Formula  System  Theory  Remark  Result
gallium dangling bond back-bonded to three N atoms with an O atom added, near the interface of Si<sub>3</sub>N<sub>4</sub> on the polar faces of GaN  0.6 Å inside GaN from interface 1, Si<sub>3</sub>N<sub>4</sub>/GaN on the (0001) Ga face  hybrid DFT (HSE06)  one site in one model; the passivant also bonds to other atoms  net spin magnetic moment in charge state -1 0.00 μ_B; nearest-neighbour distance of the O atom (O–Si), q = -1 1.601 Å; IAO charge on the oxygen atom (q = -1) -0.87 e
O vacancy close to the GaN(0001)/HfO<sub>2</sub> interface  a-HfO<sub>2</sub>/GaN(0001) Ga-face, interface 1, 3.7 Å into the a-HfO<sub>2</sub>, site bonded to 3 Hf  hybrid DFT (HSE06)  one site in one model  net spin magnetic moment in charge state +2 0.00 μ_B; shortest Hf-Hf distance across the vacancy in charge state +2 3.60 Å
O-site N with added H close to the a-HfO<sub>2</sub>/a-InGaZn<sub>4</sub>O<sub>7</sub> interface  6.7 Å from interface 1 on the amorphous InGaZn<sub>4</sub>O<sub>7</sub> side  hybrid DFT (HSE06)  one site in one model; the passivant doesn't stay bonded at the defect; its depth differs with its charge  net spin magnetic moment in charge state +5 1 μ_B; maximum Hirshfeld spin moment on a single atom (N), charge state +5 0.52 μ_B
one H2O molecule on free-standing graphene with a four-atom hole (one C and its three neighbours)  noncovalently adsorbed  RPBE-D3(0) on r²SCAN+rVV10 geometries  -  total magnetization 0.00 μ_B
a Si vacancy near the interface of Al2O3 on 4H-SiC(0001)  3.3 Å into the 4H-SiC from interface 1, the Si face, (0001), of 4H-SiC against Al2O3, at a site bonded to 4 C  hybrid DFT (HSE06)  one site in one model  net spin magnetic moment in charge state -4 0.00 μ_B; shortest C-C distance across the vacancy in charge state -4 3.29 Å
an O vacancy with added N near the interface of amorphous SiO2 on amorphous InGaZnO4 (model 2)  2.3 Å into the amorphous InGaZnO4 from interface 1  hybrid DFT (HSE06)  one site in one model  net spin magnetic moment in charge state +4 1 μ_B; nearest-neighbour distance of the N atom (N–O), q = +4 1.313 Å; IAO charge on the nitrogen atom (q = +4) 0.01 e; maximum Hirshfeld spin moment on a single atom (N), charge state +4 0.40 μ_B
an N vacancy near the interface of SiO2 on Si3N4 (model 2)  0.4 Å into the amorphous SiO2 from interface 2, at a site bonded to 3 Si  hybrid DFT (HSE06)  one site in one model; the defect moves or rebonds away from this site  net spin magnetic moment in charge state -1 0.00 μ_B; shortest Si-Si distance across the vacancy in charge state -1 2.32 Å
adjacent Hf_W–O_Se complex in free-standing monolayer 2H-WSe<sub>2</sub>  -  hybrid DFT (HSE06)  the spin is unsure; may be a broken-symmetry spin state; such sites, shapes and spins missed their lab check  N_↑ − N_↓ (q = +1) 1 μ_B; N_↑ − N_↓ (q = 0) 0.0 μ_B
one Br atom on free-standing monolayer h-BN with a six-atom pore (one ring) whose 6 edge atoms are each terminated by one H  as landed  HSE06-D3(BJ) on r²SCAN+rVV10 geometries  -  total magnetization 1 μ_B; computed E<sub>LUMO</sub> − E<sub>HOMO</sub> at Γ (72 sheet atoms per periodic cell) 1.98 eV
interstitial H near the interface of amorphous Al2O3 on amorphous SiO2  4.3 Å into the amorphous SiO2 from interface 2, bonded to 1 O at charge +1, bonded to 1 Si at charge -1  hybrid DFT (HSE06)  one site in one model; its depth differs with its charge  net spin magnetic moment in charge state +1 0.00 μ_B; nearest-neighbour distance of the H atom (H–O), q = +1 0.968 Å; IAO charge on the hydrogen atom (q = +1) 0.46 e
O vacancy with added F near the interface of SiO2 on the polar faces of 4H-SiC (model 3)  depth 0.8 Å in a-SiO<sub>2</sub> from interface 1, on Si-face 4H-SiC (0001)  hybrid DFT (HSE06)  one site in one model; the passivant doesn't stay bonded at the defect  net spin magnetic moment in charge state 0 1 μ_B; nearest-neighbour distance of the F atom (F–Si), q = 0 1.602 Å; IAO charge on the fluorine atom (q = 0) -0.52 e; maximum Hirshfeld spin moment on a single atom (C), charge state 0 0.63 μ_B
an O vacancy near the interface of orthorhombic HfO2(100) on amorphous SiO2  1.8 Å into the orthorhombic HfO2 from interface 1, at a site bonded to 3 Hf  hybrid DFT (HSE06)  one site in one model  net spin magnetic moment in charge state -1 1 μ_B; shortest Hf-Hf distance across the vacancy in charge state -1 3.50 Å; maximum Hirshfeld spin moment on a single atom (Hf), charge state -1 0.21 μ_B